crystal & symmetry & system & experimental value & method & remark & result \\
\hline
HfCuIn & P63mc & - & - & mBEEF & - & volume 18 Å³/atom \\
In$_4$P$_2$BiSb & P$\bar{4}$m2, no. 115 & - & - & PBEsol+D3 & without LO-TO splitting & top optical phonon 297 cm-1 \\
AuFe$_4$Zr & F$\bar{4}$3m, no. 216 & - & - & r²SCAN & - & net moment 1.5 μB/atom \\
Pd$_4$Ru$_2$Sc$_3$Zr$_3$ & I4/mmm, no. 139 & +1.6% equibiaxial strain in (110) & - & GGA-PBEsol & - & density of states within about 0.4 eV of the Fermi level 0.696 states/eV per atom; mean in-plane stress, positive in tension 3.502 GPa \\
Lu2BrClI4 & Pm & - & - & r2SCAN+D3(BJ) & - & energy of formation -2.0 eV/atom \\
GaAl$_4$As$_2$Bi$_3$ & I$\bar{4}$m2, no. 119 & fixed GaAl$_4$As$_2$Sb$_3$ cell & - & GGA-PBEsol & - & calculated band gap 0.2 eV \\
Sn$_2$NaKBr$_6$ & R3, no. 146 & - & - & LAK & doubtful & mean electron mass 0.69 m_e \\
PdNiTi$_2$La & I4mm, no. 107 & - & - & r²SCAN & - & energy of formation -0.3 eV/atom \\
HgZn2SeTe2 & Imm2 & +0.5% uniaxial strain along [010] & - & HSE & - & lattice constant a 4.330 Å; lattice constant b 4.376 Å; lattice constant c 18.42 Å; density 6.333 g/cm³; mean distance to the nearest neighbour 2.619 Å; shortest distance from Hg to its first shell of neighbours 2.690 Å \\
Ni$_4$Nb$_4$SiGe$_3$ & I4mm, no. 107 & uniaxial strain ε = +1.5% along [110] & - & r2SCAN+SOC & - & density of states within about 0.4 eV of the Fermi level 0.698 states/eV per atom; energy relative to the unstrained cell 1.765 meV/atom; uniaxial stress, positive in tension 2.681 GPa \\
WYbO$_4$ & Cmmm, no. 65 & - & - & GGA-PBEsol & 4f levels left out & elastic Debye temperature 385.4 K \\
stannite ZnCu$_2$GeS$_4$ & - & -1% equibiaxial strain in (001) & unstrained ZnCu2GeS4 (I-42m): a = 5.342 Å (reported as stannite, Cu/Zn disorder likely, X-ray diffraction); unstrained ZnCu2GeS4 (stannite, I-42m): density = 4.354 g/cm³ (300 K, X-ray) & HSE & - & lattice constant a 5.254 Å; lattice constant c 10.86 Å; density 4.358 g/cm³; mean distance to the nearest neighbour 2.270 Å; shortest distance from S to its first shell of neighbours 2.239 Å; longest distance from S to its first shell of neighbours 2.356 Å \\
Pd$_2$CsH & Fd$\bar{3}$m, no. 227 & - & - & GGA-PBEsol & - & Poisson's ratio (Hill average) 0.364; longitudinal speed of sound in a polycrystal 3.433 km/s; transverse speed of sound in a polycrystal 1.589 km/s; elastic Debye temperature 203.8 K \\
RuTi$_3$ & P4/mmm, no. 123 & - & - & OFR2 & - & volume 16 Å³/atom \\
Ga3Al2BAs6 & P3m1 & +1.6% biaxial strain in the (0001) plane & - & r²SCAN & - & energy relative to the unstrained cell 5.836 meV/atom; mean in-plane stress, positive in tension 2.668 GPa \\
CdNa$_2$I$_4$ & Cmmm, no. 65 & - & - & GGA-PBEsol & - & energy of formation -1.1 eV/atom \\
Sr$_2$Ba$_2$AsSbBr$_2$ & P2/m, no. 10 & - & - & MACE-MPA-0 (machine-learned potential) & - & lowest optical phonon at the zone centre (negative if imaginary) -25.15 cm⁻¹ \\
HfScB4 & P6/mmm & 1 + 1 superlattice & - & PBEsol+SOC & - & density of states within about 0.4 eV of the Fermi level 0.217 states/eV per atom \\
SrNiCuZn & R3m & - & - & MACE-MPA-0 (machine-learned potential) & - & volume 21 Å³/atom \\
InGaS2Se & Cm & +1.5% biaxial strain in the (001) plane & - & r²SCAN & - & energy relative to the unstrained cell 2.218 meV/atom; mean in-plane stress, positive in tension 0.920 GPa \\
PtLa$_2$ & I4/mcm, no. 140 & - & - & r2SCAN+rVV10 & - & density of states within about 0.2 eV of the Fermi level 1.030 states/eV per atom \\
Ga$_6$AuLa & P4/mmm, no. 123 & +2% biaxial strain in (100), no Poisson relaxation & - & r²SCAN & - & density of states within about 0.2 eV of the Fermi level 0.263 states/eV per atom; energy relative to the unstrained cell 8.629 meV/atom; mean in-plane stress, positive in tension 3.273 GPa \\
SrYZn2Ga2 & P-3m1 & - & - & PET-OMat-S (machine-learned potential) & - & lowest optical phonon at the zone centre (negative if imaginary) 75.33 cm⁻¹ \\
LaSi$_2$NbO$_8$ & I$\bar{4}$m2, no. 119 & - & - & GGA-PBEsol & - & elastic constant C33 434.4 GPa; elastic constant C44 53.85 GPa; Poisson's ratio (Hill average) 0.339; longitudinal speed of sound in a polycrystal 7.485 km/s; transverse speed of sound in a polycrystal 3.696 km/s; elastic Debye temperature 542.8 K \\
Zn$_2$Cd$_2$MgO$_5$ & R3m, no. 160 & - & - & HSE & without LO-TO splitting & top optical phonon 634 cm-1 \\
ZnHg$_2$CdS$_4$ & Cm, no. 8 & uniaxial strain ε = -1% along [100] & - & HSE & - & longest distance from Cd to its first shell of neighbours 2.538 Å; mean transverse strain 0.311 % \\
PbGe$_2$Te$_3$ & Cm, no. 8 & -2% equibiaxial strain in (001) & - & SevenNet-0 (machine-learned potential) & - & volume 31 Å³/atom \\
chalcostibite CuSbS$_2$ & Pnma, no. 62 & -2.4% equibiaxial strain in (001) & - & r²SCAN & - & energy relative to the unstrained cell 8.393 meV/atom; mean in-plane stress, positive in tension -2.744 GPa \\
Zn$_2$Au$_2$MgBa & P$\bar{3}$m1, no. 164 & - & - & HSE & - & calculated band gap 0.0 eV \\
Cd$_2$SrRb$_2$S$_4$ & C2/m, no. 12 & - & - & PET-OMAD-S (machine-learned potential) & without LO-TO splitting & top optical phonon 290 cm-1 \\
ZnHg$_3$CdSe$_5$ & Imm2, no. 44 & - & - & r²SCAN & doubtful: the gap is so narrow that the bands may be crossed or inverted & calculated band gap 0.0 eV \\
SnRb$_2$Cl$_6$ & P$\bar{3}$m1, no. 164 & - & - & r²SCAN & - & static permittivity 7 \\